Computed values

Crystal  Symmetry  Case  Functional  DOS within ~0.4 eV of EF [states/eV per atom]
N6TiZr5  C2/m  neutral titanium on the zirconium site (site 3 of 3), 36 atoms per supercell  DFT (r2SCAN)  0.386